DFT results

RPBE ΔSCF on r2SCAN+rVV10 geometries gives a Cl atom (bonded to W, and to Mo of the surface; one of 2 alike) of intact adsorbed WCl5 on uncovered (110) face of molybdenum (coverage 0.89 × 10¹⁴ cm⁻²) (remark: not checked against measurements; at best metastable, as a reacted form is lower) a core-level Cl 2p3/2 binding-energy shift (relative to Cl bonded to H in gaseous HCl, after adding the adsorbate-free surface's work function) of -4.12 eV.